When a surface Zr atom (bonded to 6 O and H; 1.3 Å below the adsorbate-free surface's top heavy atom) beside intact adsorbed SiH2Cl2 on hydroxylated monoclinic ZrO2(-111), with 4.5 bridging OH per nm² (coverage 0.75 per nm²) is calculated with PBEsol ΔSCF on r2SCAN+rVV10 geometries (remark: its lab check passed, but had no case like this; at best metastable, as a reacted form is lower; a bond of the surface opens; less sure for a transition metal in a compound), the Zr 3d5/2 binding energy shift relative to the substrate peak is 0.21 eV.